First-principles data

compound & space group & system & expt. & functional & remark & mean electron effective mass [electron masses] \\
\hline
hexagonal LuPO$_{4}$ & P6$_{2}$22 & - & - & PBE+D4 & - & 0.53 \\
tetragonal Al$_{4}$PbCaS$_{8}$ & P422 & - & - & revPBE & - & 2.92 \\
CaFe2O4-type Co$_{2}$CaO$_{4}$ & - & - & - & DFT-r2SCAN & - & 1.87 \\
rutile SnO2 & P42/mnm & - & electron mass = 0.3 m_e (density-of-states) & LAK & - & 0.22 \\
Al3PAs2 & P3m1 & - & - & PBE+D3(BJ) & - & 0.32 \\
orthorhombic PbSi$_{3}$C$_{4}$ & Amm2 & - & - & GFN1-xTB (tight binding) & - & 0.38 \\
orthorhombic TiZrPb$_{2}$O$_{6}$ & Pmm2 & - & - & mBJ & doubtful & 1.32 \\
rhombohedral SnSiC$_{2}$ & R3m & - & - & DFT-PBE & - & 0.32 \\
orthorhombic RbO & Immm & - & - & DFT (LDA) & - & 0.59 \\
HfZrTi2O8 & C222 & +1% biaxial strain in the (100) plane & - & GLLB-SC & doubtful & 1.10 \\
monoclinic Al$_{4}$GaAs$_{5}$ & Cm & under uniaxial strain of -3% in the [001] direction, other dimensions fixed & - & mBJ & doubtful & 0.36 \\
tetragonal MoWO$_{6}$ & P4cc & - & - & DFT-PBE & doubtful & 0.24 \\
orthorhombic ZnCd$_{3}$Te$_{2}$Se$_{2}$ & Cmm2 & - & - & DFT-PBE & - & 0.05 \\
orthorhombic VIn$_{2}$PO$_{8}$ & Amm2 & (001)-plane biaxial strain: +2.4% & - & rev-vdW-DF2 & - & 0.51 \\
orthorhombic Sn$_{2}$YKO$_{6}$ & Amm2 & - & - & LAK & - & 0.26 \\
monoclinic WSnS$_{5}$ & C2 & sheared by +3% between the [010] and [100] axes & - & DFT-PBE & doubtful: the cells may differ in a second way, such as a distortion that only some of them made, so their differences needn't come from the stated change & 0.62 \\
K2HF & P4/mmm & - & - & DFT-PBE & doubtful & 0.75 \\
SrAl2HfO6 & R32 & at 16 GPa & - & DFT (LDA) & - & 0.88 \\
monoclinic TaLuO$_{4}$ & C2 & - & - & DFT-PBE & - & 2.09 \\
tetragonal GeSi$_{4}$C$_{5}$ & I-4m2 & - & - & GFN1-xTB (tight binding) & - & 0.42 \\
Sr3HfTi2O9 & P4/mmm & - & - & DFT-PBE & - & 0.65 \\
monoclinic SiO$_{2}$ & C2/c & under uniaxial strain of -4.5% in the [010] direction, other dimensions fixed & SiO2 (amorphous): electron mass = 0.5 m_e (film, tunnelling effective mass, thermally grown thin oxide, Fowler-Nordheim tunnelling) & DFT-PBEsol & - & 0.54 \\
trigonal In$_{4}$Se$_{3}$S & P3m1 & (0001)-plane biaxial strain: -0.75% & - & PBE+D3(BJ) & - & 0.10 \\
orthorhombic SnTiHfSiO$_{8}$ & Pmmm & - & - & AM05 & - & 0.84 \\